Simulation summary

Compound, Case, Method, Remark, Maximum O displacement from the ideal position [angstrom]
anatase cell of 16 TiO2 units with 1 Al and 1 V occupying Ti positions, "lowest in energy of the arrangements tried, cell shape and volume relaxed, space group P1", r2SCAN+rVV10, not checked against measurements, 0.10
perovskite (SrHfO3)_8 cell with 1 O missing and Mg occupying 1 of the Hf positions, "lowest in energy of the arrangements tried, cell shape and volume relaxed, space group P1", r2SCAN+rVV10, not checked against measurements, 0.46
"Ga/Sb co-substituted rutile TiO2 (2 Ga and 2 Sb per 8 f.u., each replacing one Ti)", "lowest arrangement found, stress-free, space group Cmmm", r2SCAN+rVV10, not checked against measurements, 0.02
Zr-substituted Ruddlesden-Popper Sr3Ti2O7 (1 Zr on Ti sites per 2 f.u.), "C2 space group, no applied stress", r2SCAN+rVV10, not checked against measurements, 0.35
"SrTiO3 (perovskite, 4 f.u. cell, 1 Ce in place of Ti)", "P1 space group, no applied stress", r2SCAN+rVV10, not checked against measurements, 0.56
anatase cell of 8 TiO2 units with 2 Ga and 1 W occupying Ti positions, "most stable of the configurations tested, unstressed, monoclinic Cm", r2SCAN+rVV10, not checked against measurements, 0.06
"CaTiO3 (perovskite, 8 f.u. cell, 3 Hf in place of Ti)", "single SQS, zero stress, space group P1", r2SCAN+rVV10, not checked against measurements, 0.67
"SrTiO3 (perovskite, 4 f.u. cell, 1 Zr in place of Ti)", "P1 phase, (111) film, biaxial strain of 0%", r2SCAN+rVV10, not checked against measurements; for one orientation of the dopants, 0.38